{"formula": "(110) surface of silicon with every outermost atom terminated by a single hydrogen atom", "case": "etch step (*Si)(*SiH)2SiCl + HCl(g) → (*Si)(*SiH)SiCl2 + *SiH2 (HCl breaking the Si-Si chain bond), 1.25 nm² slab model", "xc": "transition-state theory on rev-vdW-DF2//r2SCAN+rVV10", "remark": "r2SCAN+rVV10 missed its lab check on barriers", "log10 of the rate of crossing the barrier in s⁻¹ (from the gas at 1 Torr, per free site, 25 °C)": -25.7, "log10 of the rate of crossing the barrier in s⁻¹ (from the gas at 1 Torr, per free site, 250 °C)": -13.4, "log10 of the rate of crossing the barrier in s⁻¹ (from the gas at 1 Torr, per free site, 600 °C)": -6.7, "log10 of the rate constant of crossing the barrier in s⁻¹ (from the adsorbed state, 25 °C)": -19.6, "log10 of the rate constant of crossing the barrier in s⁻¹ (from the adsorbed state, 250 °C)": -6.1}
{"formula": "α-cristobalite SiO2(101) with 4.9 single silanols per nm²", "case": "reaction O-SiMe2(NMe2)* + H2O → O-SiMe(NMe2)(OH)* + CH4 (co-reactant's ligand exchange; following O-H* + SiMe2(NMe2)2 → O-SiMe2(NMe2)* + HNMe2; the grafted Si is bonded to one O of the surface), 1.63 nm² cell", "xc": "transition-state theory on ωB97M-V//r2SCAN+rVV10 with a CCSD(T) cluster correction", "remark": "r2SCAN+rVV10 missed its lab check on barriers; a higher saddle may lie on the way", "log10 of the rate of crossing the barrier in s⁻¹ (from the gas at 1 Torr, per free site, 100 °C)": -23.4, "log10 of the rate of crossing the barrier in s⁻¹ (from the gas at 1 Torr, per free site, 200 °C)": -18.1, "log10 of the rate of crossing the barrier in s⁻¹ (from the gas at 1 Torr, per free site, 300 °C)": -14.6, "log10 of the rate of crossing the barrier in s⁻¹ (from the gas at 1 Torr, per free site, 400 °C)": -12.1, "log10 of the rate constant of crossing the barrier in s⁻¹ (from the adsorbed state, 100 °C)": -20.9, "log10 of the rate constant of crossing the barrier in s⁻¹ (from the adsorbed state, 200 °C)": -13.8}